DFT-r2SCAN gives KN3 (potassium nitride) [No. 166] a lowest optical phonon frequency at Γ (imaginary shown as negative) of 123.8 cm-1.